First-principles data

At the r2SCAN with HSE06 band edges level, a Mo antisite on the Mg site in tetragonal Sr2MgMoO6 (remark: further charges may be stable) shows a zero-phonon line (ZPL) for hole capture at q = +3 of 3.00 eV, a relaxation energy E_rel (hole capture, initial charge +3) of 1.24 eV, an average phonon energy for hole capture in charge state +3 of 78 meV, a lower bound to the Huang-Rhys S factor for hole capture at a centre in charge state +3 of 16.0, a classical hole capture barrier (q = +3) of 0.62 eV and a photoluminescence peak energy for radiative recombination of a valence-band hole with the defect in charge state +3 of 1.75 eV.